Formula & Space group & System & measured & Method & Remark & Surface formation energy [J/m2] \\
\hline
AlSnN2Br & I-4m2 & (100) surface, 7.4 Å film & - & PET-OMAD-S (machine-learned potential) & - & 0.7 \\
YCN(010) slab & #12 & t$_{film}$ = 9.3 Å & - & rev-vdW-DF2 & doubtful: it includes the strain energy of another functional's geometry & 1.4 \\
NaSnN(11$\bar{2}$0) slab & #186 & t$_{film}$ = 6.6 Å & - & PET-MAD-S 1.6+D3(BJ) (machine-learned potential) & - & 1.0 \\
Al & Fm-3m & (001) surface, 10.0 Å film & Al (Fm-3m): mean surface energy = 0.98 J/m² (solid-vapor surface) & PBEsol & - & 1.1 \\
GeC$_{5}$(11$\bar{2}$0) slab & #156 & t$_{film}$ = 5.5 Å & - & PBEsol & - & -1.1 \\
InGa$_{2}$P$_{3}$(110) slab & #36 & t$_{film}$ = 11.6 Å & - & PET-MAD-S 1.6 (machine-learned potential) & - & 0.7 \\
Ga$_{3}$Al$_{2}$As$_{4}$Sb(11$\bar{2}$0) slab & #160 & t$_{film}$ = 8.2 Å & - & vdW-DF-cx & doubtful: it includes the strain energy of another functional's geometry & 0.7 \\
rock salt PbTe(110) slab & - & t$_{film}$ = 4.6 Å & - & PBE & doubtful: it includes the strain energy of another functional's geometry & 0.2 \\
TiCu(11$\bar{2}$0) slab & #187 & t$_{film}$ = 5.4 Å & - & EAM (force field) & - & 1.7 \\
CuPt-ordered Ga$_{0.5}$Al$_{0.5}$As(11$\bar{2}$0) slab & - & t$_{film}$ = 10.2 Å & - & PBEsol & doubtful: it includes the strain energy of another functional's geometry & 0.7 \\
Ga$_{2}$BSbAs$_{2}$(11$\bar{2}$0) slab & #156 & t$_{film}$ = 5.8 Å & - & r2SCAN & - & 0.8 \\
Cd3S2Se & Imm2 & (010) surface, 18.8 Å film & - & Stillinger-Weber (force field) & - & 0.9 \\
beta-Si$_{3}$N$_{4}$(0001) slab & - & t$_{film}$ = 7.3 Å & Si3N4 (phase not stated): mean surface energy = 1.8 J/m² (clean powder) & PBEsol & doubtful: it includes the strain energy of another functional's geometry & 3.0 \\
TiGeSi(010) slab & #43 & t$_{film}$ = 10.7 Å & - & LDA & - & 2.1 \\
TiRe(010) slab & #65 & t$_{film}$ = 18.2 Å & - & PBE & - & 2.5 \\
ordered ZnS$_{0.75}$Se$_{0.25}$(11$\bar{2}$0) slab & #156 & t$_{film}$ = 5.7 Å & - & PET-OMat-S+D3(BJ) (machine-learned potential) & - & 0.6 \\